Formula	Case	Method	Remark	Result
MoCl5(a) → MoCl4(a) + Cl(a) on the Mo(321) surface with a preadsorbed boron density of 16.2 atoms/nm²	1.11 nm² cell	RPBE//rev-vdW-DF2	it may split as it lands; the search may have missed a lower arrangement of the layer	activation barrier from the adsorbed reactant 0.14 eV
reaction Ru(Me-amd)2(CO)2* → Ru(Me-amd)2(CO)* + CO* on Al-terminated RuAl(100) precovered with 1.9 Me-amd per nm²	1.61 nm² cell, Me-amd: N,N'-dimethylacetamidinate	r²SCAN+rVV10//rev-vdW-DF2	the same calculation in rev-vdW-DF2 missed its lab check on clean surfaces' barriers; DFT didn't follow the whole path	activation barrier from the adsorbed reactant 0.68 eV; energy of the transition state less that on the clean surface, both relative to the gas 0.06 eV
the reaction SiCl4* → SiCl3* + Cl* on Si-terminated tetragonal MoSi2(112) precovered with 4.0 N(CH3)2 per nm²	1.24 nm² cell	r²SCAN+rVV10//rev-vdW-DF2	the same calculation in rev-vdW-DF2 missed its lab check on clean surfaces' barriers; the barrier may be too low, as DFT didn't follow the whole path	activation barrier from the adsorbed reactant 1.07 eV; energy of the transition state relative to the gas-phase reactant 0.65 eV
the reaction AlH(CH3)2* → AlH(CH3)* + CH3* on Al/Co-terminated CoAl(110) precovered with 3.3 CH2CHCH2 per nm²	0.91 nm² cell	r²SCAN+rVV10//rev-vdW-DF2	the same calculation in rev-vdW-DF2 missed its lab check on clean surfaces' barriers; the saddle has no imaginary mode on a rigid slab; the energy of spin polarization is rev-vdW-DF2's; the barrier may be too low, as DFT didn't follow the whole path; the slab's lower magnetic state isn't used	activation barrier from the adsorbed reactant 0.95 eV; reverse activation barrier from the separately adsorbed products 1.89 eV; energy of the transition state relative to the gas-phase reactant -1.87 eV
the reaction CH3C(C)O* → CH3CO* + C* on Pt(111)	-	optB88-vdW//rev-vdW-DF2	the same calculation in rev-vdW-DF2 missed its lab check	activation barrier from the adsorbed reactant 1.07 eV
the reaction Al(dmap)* → Al* + dmap* on Al/Cu-terminated θ-CuAl2(101)	dmap: 1-dimethylamino-2-propoxide	r²SCAN+rVV10//rev-vdW-DF2	the same calculation in rev-vdW-DF2 missed its lab check; the saddle has no imaginary mode on a rigid slab	activation barrier from the adsorbed reactant 1.21 eV
reaction Hf(N(CH3)2)2(NH2)(Cp)* → Hf(N(CH3)2)(NH2)(Cp)* + N(CH3)2* on Hf/N-terminated HfN(100)	-	rev-vdW-DF2	this method missed its lab check	activation barrier from the adsorbed reactant 0.54 eV
CHCHCH(ads) → CHCHC(ads) + H(ads) on the Rh(100) surface	-	rev-vdW-DF2	this method missed its lab check	activation barrier from the adsorbed reactant 0.86 eV
dissociation of adsorbed CH3CH2CH2CH2 into adsorbed CH3CH2CH2CH and H on the Co/Si-terminated CoSi2(110) surface	-	optB88-vdW//rev-vdW-DF2	the same calculation in rev-vdW-DF2 missed its lab check; the barrier may be too low, as DFT didn't follow the whole path	activation barrier from the adsorbed reactant 0.73 eV
conversion of adsorbed dicarbonyl(cyclopentadienyl)ethylruthenium to Ru(CH3CH)Cp(CO)2* + H* on Ru(10-15) precovered by 8.9 NH per nm²	1.69 nm² cell	rev-vdW-DF2	this method missed its lab check on clean surfaces' barriers	activation barrier from the adsorbed reactant 0.15 eV; energy of the transition state relative to the gas-phase reactant -1.48 eV
reaction HCO* → CO* + H* on Si-terminated ZrSi2(021) (axes c < a < b)	-	optB88-vdW//rev-vdW-DF2	the same calculation in rev-vdW-DF2 missed its lab check	activation barrier from the adsorbed reactant 1.01 eV
reaction IrCp(CO)2* → Ir(CO)2* + (Cp)* on Ir(111) precovered with 5.6 CO per nm²	1.61 nm² cell	RPBE//rev-vdW-DF2	an adsorbate's ring lies on the surface, and has nearly left its metal; the reactant is unbound in this method, so this means little	activation barrier from the adsorbed reactant 0.61 eV
the reaction Co(tmeda)Cl2* → Co(CH3N(CH2)CH2CH2N(CH3)CH3)Cl2* + H* on Co/Si-terminated CoSi(100) precovered with 6.4 Cl per nm²	1.56 nm² cell, tmeda: tetramethylethylenediamine	r²SCAN+rVV10//rev-vdW-DF2	the same calculation in rev-vdW-DF2 missed its lab check on clean surfaces' barriers; the energy of spin polarization is rev-vdW-DF2's; the barrier may be too low, as DFT didn't follow the whole path; the slab's lower magnetic state isn't used; may be off by tenths of an eV, from the treatment of spin	activation barrier from the adsorbed reactant 1.66 eV
MoN(PF3)3* → Mo(PF3)3* + N* on the Mo/N-terminated β-Mo2N(001) surface	-	r²SCAN+rVV10//rev-vdW-DF2	the same calculation in rev-vdW-DF2 missed its lab check; the program warned about an electronic state	activation barrier from the adsorbed reactant 0.15 eV
reaction AlCpI* → AlI* + (Cp)* on Al-terminated D023-ZrAl3(110)	-	optB88-vdW//rev-vdW-DF2	the same calculation in rev-vdW-DF2 missed its lab check	activation barrier from the adsorbed reactant 0.32 eV
dissociation of adsorbed SiHCl3 into adsorbed SiHCl2 and adsorbed Cl on the Si-terminated (011) surface of IrSi (b < a < c setting) precovered with 7.6 Si per nm²	1.57 nm² cell	optB88-vdW//rev-vdW-DF2	the same calculation in rev-vdW-DF2 missed its lab check on clean surfaces' barriers; the saddle is mainly another motion than the bond's breaking	activation barrier from the adsorbed reactant 0.40 eV; energy of the transition state relative to the gas-phase reactant -0.15 eV
the reaction Ni(tmeda)Cl2* → Ni(tmeda)Cl* + Cl* on Ni/Si-terminated NiSi(111) precovered with 2.6 N(CH3)2 per nm²	1.54 nm² cell, tmeda: tetramethylethylenediamine	optB88-vdW//rev-vdW-DF2	the same calculation in rev-vdW-DF2 missed its lab check on clean surfaces' barriers; an adsorbed state may be short-lived; the barrier may be too high, as the path starts above the reactants' lowest state	activation barrier from the adsorbed reactant 0.57 eV
reaction AlH3(N(CH3)3)* → AlH2(N(CH3)3)* + H* on Al/Ir-terminated IrAl(110) precovered with 6.8 Cl per nm²	1.02 nm² cell	r²SCAN+rVV10//rev-vdW-DF2	the same calculation in rev-vdW-DF2 missed its lab check on clean surfaces' barriers; it may split as it lands; the saddle has no imaginary mode on a rigid slab	activation barrier from the adsorbed reactant 0.08 eV
surface step AlH(CH3)2Cl* → AlH(CH3)Cl* + CH3* on aluminum/copper-terminated η2-CuAl(001), cell axes b < c < a	-	optB88-vdW//rev-vdW-DF2	the same calculation in rev-vdW-DF2 missed its lab check	activation barrier from the adsorbed reactant 0.29 eV
the reaction cyclo[CCHCHCHCH]* → CHCHCHCHC* on Si-terminated HfSi(210) (axes b < c < a)	-	RPBE//rev-vdW-DF2	a much lower path may exist	activation barrier from the adsorbed reactant 1.93 eV
*AlHF → *AlF + *H on NiAl(100) (Al-terminated)	-	r²SCAN+rVV10//rev-vdW-DF2	the same calculation in rev-vdW-DF2 missed its lab check	activation barrier from the adsorbed reactant 0.47 eV
MoO2Br2(ads) → MoO2Br(ads) + Br(ads) on Mo3Si(110) (Si termination, I precoverage 5.9 nm⁻²)	1.35 nm² cell	optB88-vdW//rev-vdW-DF2	the same calculation in rev-vdW-DF2 missed its lab check on clean surfaces' barriers; the layer rearranges into a higher form than its reference, and a lower one may exist; the barrier may be far too high, as the path may not begin at the reactant's lowest pose; only an estimate, as no saddle converged	activation barrier from the adsorbed reactant 0.37 eV
elementary step HI* → H* + I* on the Al-terminated Al3Ta(110) surface bearing 6.5 pre-adsorbed I per nm²	1.4 nm² cell	rev-vdW-DF2	this method missed its lab check on clean surfaces' barriers; the layer has a lower arrangement that the search missed	activation barrier from the adsorbed reactant 0.67 eV; energy of the transition state relative to the gas-phase reactant 0.40 eV
the reaction SiH2Cl2* → SiH2Cl* + Cl* on Ni-terminated δ-Ni2Si(100) (axes b < a < c) precovered with 13.4 Si per nm²	1.05 nm² cell	rev-vdW-DF2	this method missed its lab check on clean surfaces' barriers; the surface itself rearranges	activation barrier from the adsorbed reactant 0.39 eV; reverse activation barrier from the separately adsorbed products 1.76 eV; energy of the transition state relative to the gas-phase reactant -0.04 eV